Computed values

Crystal & System & Method & Remark & O 1s core-electron binding energy (CEBE) from the adsorbate-free substrate's vacuum level on a scale anchored to one measured line [eV] & XPS chemical shift of O 1s from the substrate component [eV] \\
\hline
bare α-Al2O3(0001) & O atom (bonded to H and C) of intact adsorbed EtCOOH, coverage 0.73 per nm² & PBEsol ΔSCF on r²SCAN+rVV10 geometries & at best metastable, as a reacted form is lower; less sure, as electrons probably drifted into a level that the hole pulls down & 540.93 & 5.47 \\
α-cristobalite SiO2(101) with 4.9 single silanols per nm² & surface O atom (bonded to Si, and to Hf of the adsorbate; 0.3 Å below the adsorbate-free surface's top heavy atom) beside the adsorbed product of the step Hf-O-H* + Ti(OMe)4 → Hf-O-Ti(OMe)3* + MeOH (earlier: HfCl4 binds at O-H and loses Cl as HCl, then H2O replaces the grafted group's Cl with OH, releasing HCl (three times)), coverage 0.61 per nm² & PBEsol ΔSCF on r²SCAN+rVV10 geometries & its lab check passed, but had no case like this; the product may have lower forms & 536.76 & -1.18 \\
clean a-InGaZnO4 slab & surface O atom (bonded to Ga, Zn and In, and to Ru of the adsorbate; 2.0 Å below the adsorbate-free surface's top heavy atom) beside intact adsorbed RuO4, coverage 0.86 per nm² & PBEsol ΔSCF on r²SCAN+rVV10 geometries & its lab check passed, but had no case like this; one small patch, and a learned potential made the glass & 536.30 & 0.22 \\
amorphous HfO2 with 6.7 OH per nm² & surface O atom (bonded to H and Hf, and to Hf of the adsorbate; level with the adsorbate-free surface's top heavy atom; one of 2 alike) beside intact adsorbed HfCl4, coverage 0.84 per nm² & PBEsol ΔSCF on r²SCAN+rVV10 geometries & its lab check passed, but had no case like this; one small patch, and a learned potential made the glass & 536.55 & 2.03 \\